Simulation summary

According to rev-vdW-DF2, the decomposition of SiH₄* to SiH₃* + H* over silicon-terminated Mo₃Si(110) with preadsorbed chlorine (8.9 atoms/nm²) (surface cell area 1.35 nm²) (remark: not checked against measurements; the layer rearranges into a higher form than its reference, and a lower one may exist) has a reaction energy E_rxn, non-interacting separate adsorbates of 0.55 eV.
At the r2SCAN+rVV10//rev-vdW-DF2 level, the reaction CH3CH2I* → CH3CHI* + H* on Mo(110) precovered with 3.6 PF3 per nm² (1.12 nm² cell) (remark: not checked against measurements) shows a reaction energy E_rxn, non-interacting separate adsorbates of 1.54 eV.
According to r2SCAN+rVV10//rev-vdW-DF2, the reaction Al(acac)(CH3)* → Al(CH3)* + acac* on Rh(100) (acac: acetylacetonate) (remark: this method puts whole depositions too far uphill) has a reaction energy E_rxn, non-interacting separate adsorbates of 0.62 eV.
At the optB88-vdW//rev-vdW-DF2 level, decomposition of Si₃H₈* to SiH₃SiHSiH₃* + H* on Ru/Si-terminated RuSi(110) in the CsCl structure type, preloaded with 14.4 Si/nm² (surface cell area 0.97 nm²) (remark: not checked against measurements; the surface itself rearranges) shows a reaction energy E_rxn, non-interacting separate adsorbates of -0.67 eV.
According to HSE06-D3(BJ)//r2SCAN+rVV10, the reaction OH* → O* + H* (decomposition of an adsorbed fragment; the group's H moves to a surface N atom that is three or more bonds from its site, and its O atom bonds to a surface In atom that is two bonds from its site) at two bonded surface atoms (In-OH and N-H) on otherwise unpassivated InN(10-10) surface (1.61 nm² surface cell) (remark: not checked against measurements) has a reaction energy of 0.42 eV and an E_rxn to the product, at the best site located of -0.02 eV.
At the optB88-vdW//rev-vdW-DF2 level, AlH₃I* → AlH₂I* + H* on the Al-terminated D0₂₃ ZrAl₃(110) surface (remark: this method puts whole depositions too far uphill) shows a reaction energy E_rxn, non-interacting separate adsorbates of -0.21 eV.
According to rev-vdW-DF2//r2SCAN+rVV10, the reaction SiH3* → SiH2* + H* (further dissociation; following SiH3(NiPr2) → SiH3* + NiPr2*; the grafted Si is bonded to one O of the surface) on clean (10-10) facet of wurtzite-phase ZnO (1.34 nm² surface cell) (remark: not checked against measurements) has a reaction energy of -0.25 eV and an E_rxn to the product, at the best site located of -0.47 eV.
According to RPBE//rev-vdW-DF2, the reaction CH3CNHCH3* → CH3CNHCH2* + H* on Co/Si-terminated CoSi2(110) (remark: not checked against measurements) has a reaction energy E_rxn, non-interacting separate adsorbates of 0.15 eV.
At the r2SCAN on r2SCAN+rVV10 geometries level, the reaction In-O + NH3 → In-NH2 + H-O of one molecule with one In-O bond in a-InGaZnO₄ (averaged over 3 representative bonds) (remark: the same calculation in r2SCAN+rVV10 missed its lab check on reaction energies; a learned potential made the glass; the search is unsure in glasses with a metal; at some sites the attacked bond doesn't fully break) shows a reaction energy relative to the gas-phase molecule and the pristine glass (negative = exothermic) of 1.83 eV.
According to r2SCAN+rVV10//rev-vdW-DF2, the reaction Al(acac)Cl* → Al(acac)* + Cl* on Al-terminated Ni2Al3(10-11) (acac: acetylacetonate) (remark: this method puts whole depositions too far uphill) has a reaction energy E_rxn, non-interacting separate adsorbates of 0.39 eV.
At the HSE06-D3(BJ)//r2SCAN+rVV10 level, the reaction O-Al(iBu)2* + H → O-Al(iBu)* + isobutane (ligand's removal by a hydrogen atom; following O-H* + Al(iBu)3 → O-Al(iBu)2* + isobutane; the grafted Al is bonded to one O and one OH of the surface) on hydroxylated α-cristobalite SiO₂(101) (single silanols, 4.9 OH/nm²) (1.63 nm² supercell) (remark: not checked against measurements) shows a reaction energy after byproduct desorption, relative to the separated reactants of -0.80 eV, a reaction energy from isolated reactants to adsorbed products (before desorption) of -1.12 eV and an energy cost of releasing the product molecule from the surface into the gas phase of 0.32 eV.
At the RPBE//r2SCAN+rVV10 level, the etch step *Al + *NH + HF(g) + NH3(g) → *Al-F + *NH-H + NH3(g) (HF splitting its H-F bond over Al and NH, with NH3 as the proton's relay) on AlN(10-10), with one NH2 on each top Al and one H on each top N (0.93 nm² cell) (remark: not checked against measurements; other bonds change too) shows a reaction energy ΔEr (free reactants → free products) of -0.13 eV, a reaction energy from separated reactants to adsorbed products of -0.34 eV and an energy required to desorb the volatile reaction product of 0.22 eV.